Calculated properties

Calculations on hexagonal CaAl2 (P6/mmm, hexagonal) (started as P6/mmm) with rSCAN yield a density of electronic states g(E) within roughly 0.2 eV on either side of the Fermi level of 0.420 states/eV per atom and a mean magnitude of the group velocity on the Fermi surface of 7.770 10⁵ m/s.

Calculations on tetragonal SrZrNi4Si4 (P4mm, tetragonal) with PBEsol yield a density of electronic states g(E) within roughly 0.2 eV on either side of the Fermi level of 0.600 states/eV per atom.

With PBE+D3(BJ), we obtain for monoclinic BiVS4 (P2/m, monoclinic) a density of electronic states g(E) within roughly 0.2 eV on either side of the Fermi level of 0.356 states/eV per atom, a DOS spin polarization near E_F of 24.32 % and a highest spin moment of any atom of 0.183 Bohr magnetons.

Calculations on monoclinic Ti3IrSi4 (Pm, monoclinic) (-0.75% uniaxial strain along [100]) with LDA yield a density of electronic states g(E) within roughly 0.2 eV on either side of the Fermi level of 0.568 states/eV per atom, a strain energy E_s of 0.647 meV/atom and a uniaxial stress (+ tensile, − compressive) of -1.794 GPa.

Calculations on WMoO2S2 (P-6m2) (at 6 GPa) with PBE yield a density of electronic states g(E) within roughly 0.2 eV on either side of the Fermi level of 0.111 states/eV per atom.

With LDA, we obtain for tetragonal FeCoB2 (I-4m2, tetragonal) a density of electronic states g(E) within roughly 0.2 eV on either side of the Fermi level of 0.588 states/eV per atom, a DOS spin polarization near E_F of -42.00 % and a highest spin moment of any atom of 1.362 Bohr magnetons.

Calculations on hexagonal WReSe4 (P-6m2, hexagonal) (at 6 GPa) with LDA yield a density of electronic states g(E) within roughly 0.2 eV on either side of the Fermi level of 0.549 states/eV per atom.

With r2SCAN, we obtain for monoclinic AgGaSeTe (Cm, monoclinic) (-0.8% uniaxial strain along [001]) a density of electronic states g(E) within roughly 0.2 eV on either side of the Fermi level of 0.356 states/eV per atom and a mean magnitude of the group velocity on the Fermi surface of 6.697 10⁵ m/s.